Calculated properties

Within rev-vdW-DF2, Zr(NEtMe)4 adsorbed on TiN(111), with a full layer of O in the places of the next N (not dissociated, surface concentration 0.68E14 cm-2) (remark: an idealized termination; a bond of the surface opens) is found to have a min. d(N–Ti), adsorbate N to surface Ti of 2.05 Å.